Simulation summary

| Formula | Space group | Theory | net magnetic moment μ [μB/atom] |
|---|---|---|---|
| LaPd2Al2 | I4/mmm | r²SCAN | 0.0 |
| ScVC2 | P-6m2 | r²SCAN | 0.0 |
| HgSn4Se4 | I-42m | r²SCAN | 0.0 |
| Rb2LiTeI | P4/nmm | r²SCAN | 0.0 |
| CuSe2Br | P2_1/c | HSE06+D3 | 0.0 |
| NaBeF3 | P2_1 | r2SCAN+rVV10 | 0.0 |
| SrCaTi2O6 | Cmcm | r2SCAN+rVV10 | 0.0 |
| LiNiZrN2 | P3m1 | r²SCAN | 0.0 |